crystal & space group & system & functional & remark & result \\
\hline
gaseous BeCl & - & name: beryllium monochloride & binary-encounter-Bethe (BEB) theory on Hartree-Fock orbitals with an ωB97M-V threshold & not checked against measurements & rate coefficient for ionization by electron impact (Maxwell–Boltzmann distribution, k_BT_e = 2 eV) 2.7e-16 m³/s; rate coefficient for ionization by electron impact (Maxwell–Boltzmann distribution, k_BT_e = 3 eV) 1.8e-15 m³/s; rate coefficient for ionization by electron impact (Maxwell–Boltzmann distribution, k_BT_e = 5 eV) 9.9e-15 m³/s; rate coefficient for ionization by electron impact (Maxwell–Boltzmann distribution, k_BT_e = 10 eV) 4.4e-14 m³/s \\
alpha-Al2O3 & No. 167 & H_i center, spin state with total moment 0 μB for defect charge +1 and 1 μB for defect charge 0 & DD-r²SCAN & one charge is never the lowest (negative U) & ε(+/0) − E_v 7.11 eV; E_c − ε(+/0) 3.04 eV \\